DFT results

Crystal; System; Method; Mean NN distance [Å]; Vertical distance between the top and bottom atoms [Å]; Separation between a replacement atom and the closest atom in the rest of the thin film [Å]
Pt2ZnGe2; (11-20) film, about 9 Å thick (on the ordered crystal's own axes), with Pd for the outermost Pt; PBEsol; 2.535; 6.518; 2.511